Formula; Symmetry; Case; Method; Remark; Result
NiTiSc; Pnma; (001) surface plane, 14.7-Å-thick slab; DFT-PBEsol; -; density of states within about 0.2 eV of the Fermi level 1.042 states/eV per atom
CuBa; R-3m; -; DFT-HSE06; doubtful: the average over energy may be far from the value at the Fermi level itself, and can even change the other way; density of states within about 0.4 eV of the Fermi level 0.638 states/eV per atom